Calculated properties

Formula	Space group	Theory	Clamped-ion dielectric permittivity ε(∞)	Refractive index (RI)	Δn	Reflectance R (hν < Eg)	Electronic polarizability [Å³ per formula unit]
cubic Cd4Te3Se	P-43m	HSE06	6.86	2.62	0.000	0.200	41.7